As measured, ZnI2 (I41/acd) has a band gap of 4.75 eV and a density of 4.666 g/cm³ (287.2 K).
Q: What does HSE06+D3 give for ZnI$_2$ (zinc(II) iodide) (space group Ibam)?
A: The calculated E$_g$ (direct) is 4.11 eV, the density is 4.93 g cm⁻³ and the energy relative to competing phases is 30 meV per atom.

Task: estimate the r2SCAN+rVV10 result for Au3Sn2 (space group R-3m).
Answer: shear modulus G 15 GPa and modulus of elasticity 42 GPa